[r²SCAN] (13-41)-oriented Sr15SiO16 surface in R3m (remark: may be polar): surface energy = 0.73 J/m2
[r²SCAN] (001)-oriented BaLaPd4Si4 surface in P4/mmm, same orientation, cut at a different position: surface energy = 0.90 J/m2
[r2SCAN+U+rVV10] (001)-oriented K2La2Ti3O10 surface in I4/mmm: surface energy = 0.34 J/m2
[r²SCAN] (110)-oriented Sc4Ru7As6 surface in Im-3m: surface energy = 1.89 J/m2